Simulation summary

At the r²SCAN level, H as a dilute alloying solute in C2 Mo1 Ti1 (R-3m) shows a solution energy of H on the C site of -0.79 eV, an enthalpy of solution of H substituting for C at the solubility limit of -0.56 eV and a ΔV per H-for-C substitution of 0.6 Å3.